{"formula": "OsZr3", "sg": "I222, #23", "xc": "r2SCAN", "atomic volume [A^3/atom]": 21}
{"formula": "LuO4Tl2Y", "sg": "P3m1, #156", "xc": "r²SCAN+rVV10", "magnetization M [Bohr magnetons per atom]": 0.0}
{"formula": "AgScSn2", "sg": "P4/mmm, #123", "xc": "r2SCAN", "magnetization M [Bohr magnetons per atom]": 0.0}
{"formula": "CuF4K", "sg": "C2/m, #12", "xc": "r2SCAN", "magnetization M [Bohr magnetons per atom]": 0.3}